Simulation summary

With ωB97M-V//ωB97X-D3(BJ), we obtain for gaseous La(OH)(OEt)2 (name: diethoxo(hydroxo)lanthanum) a La 6s share of the extra electron's orbital in the relaxed anion of 46 %, a La 5d share of the extra electron's orbital in the relaxed anion of 16 %, a share of the extra electron's orbital in the relaxed anion that lies outside the free atoms' occupied shells of 36 % and a root-mean-square radius of the extra electron's orbital in the relaxed anion of 3.4 Å.